First-principles data

compound & case & theory & remark & ⁷³Ge isotropic HF parameter a [MHz] & ⁷³Ge anisotropic hf coupling A$_{aniso}$ (A∥ = A$_{iso}$ + 2A_aniso) [MHz] \\
\hline
Ge & vacancy next to the vacancy, at the measured lattice, charge -3, spin 1/2, about C1 symmetry, nucleus: Ge with 3 Ge at 2.49 to 2.52 Å, with the most spin & r2SCAN on HSE06 geometries & probably depends on the cell's size; sensitive to the k-mesh; rough, as it's sensitive to the k-mesh; the isotropic part lacks core polarization & -178 & -6.13 \\
zinc-blende SiGe & F interstitial, an ordered alloy, charge 0, spin 1/2, about Cs symmetry, nucleus: Ge with 4 Si at 2.38 to 2.41 Å, 3.26 Å from the atom with the most spin & DD-PBE0 on HSE06 geometries & this charge is never the stable one; the isotropic part lacks core polarization & -16.0 & 0.20 \\